Computed values

Crystal & Symmetry & System & Theory & Density of states within about 0.2 eV of the Fermi level [states/eV per atom] \\
\hline
Au$_3$Cu (10$\bar{1}$1) surface & P6$_3$/mmc & d$_{slab}$ = 10.1 Å & r²SCAN & 0.261 \\